First-principles data

At the PET-MAD-S 1.6 (machine-learned potential) level, a Ge-for-Si substitution in IrPtSi in #216 (sublattice concentration 1/8) shows an energy of substitution of 1.34 eV.
According to r2SCAN, the La2SnO(001) surface in #129 (d_slab = 9.2 Å) (remark: doubtful) has a work function of 3.25 eV.
According to HSE06, In7GaP7Sb in Cm has a calculated largest gap near EF of 0.527 eV and a calculated highest occupied to lowest unoccupied eigenvalue gap of 0.527 eV.
At the r2SCAN level, the ordered MgSe0.5Te0.5(11-20) surface in #160 (d_slab = 15.3 Å) shows an EA of 3.18 eV.
According to r2SCAN, a neutral Ni antisite on the Cu site (site 2 of 3) in Ni4Cu3Al in #25 (32-atom supercell, referenced to the pure elements) has an energy of formation of -0.24 eV.
At the PBEsol level, a neutral vacancy on the Mg sublattice (site 1 of 7) in Mg14NiSn in #38 (32-atom simulation cell) shows a density of states within about 0.4 eV of the Fermi energy of 0.409 states/eV per atom.
At the DD-PBE0 level, SiO2 (silica) in #5 shows a calculated largest gap near EF of 10.94 eV and a calculated highest occupied to lowest unoccupied eigenvalue gap of 10.94 eV. Measurements on SiO2 (phase not stated) find a band gap of 9.0 eV (300 K).
According to HSE06+D3, Te2As2Se in #166 has a calculated lowest direct band-gap energy E_dir of 0.855 eV.